DFT results

K3AmSi2O7 [Cmcm, orthorhombic] / r²SCAN / ΔEf -2.8 eV atom⁻¹
groutite (MnO(OH)) / r2SCAN+U / magnetic moment per atom 0.0 μ_B/atom
CaSn5 [P6/mmm, hexagonal] / r²SCAN / interband contribution to ε2 at 3 eV 9.3 / interband contribution to ε2 at 5 eV 3.5
NaYbSe2 [R-3m, rhombohedral] / r²SCAN / real relative permittivity (n² − k²) at 633 nm 3.3 / optical dielectric constant (imaginary part, 633 nm) 0.88
TlLa2CuSe4 [Cmcm] / r2SCAN+rVV10 / electron occupation of the 6s subshell per thallium atom 1.9 / DOS-weighted average of E − E_VBM over occupied Tl 6s states -4.60 eV / electron occupation of the 6p subshell per thallium atom 0.9 / electron occupation of the 5d subshell per lanthanum atom 1.8 / electron occupation of the 4f subshell per lanthanum atom 0.2 / DOS-weighted average of E − E_VBM over occupied La 4f states -1.56 eV
Ba2Si2Te5 [Pna21] / r2SCAN+rVV10 shifted to the HSE06 gap / index of refraction along a at a wavelength of 589 nm 3.20 / refractive index nb at 589 nm 3.30 / index of refraction for c-polarized light (589 nm) 3.42
Y2Sb [P4/nmm] / r2SCAN+rVV10 / magnetic moment per atom 0.1 μ_B/atom
Lu2Co(SO4)2(TeO3)2 [P-1] / r2SCAN+U / average spin moment per Co atom including induced moments 3 Bohr magnetons